Calculated properties

compound, symmetry, system, theory, largest displacement magnitude among host-lattice atoms [angstrom]
Pd2Cu3, C2/m, "neutral O interstitial, 30-atom cell", r2SCAN, 0.462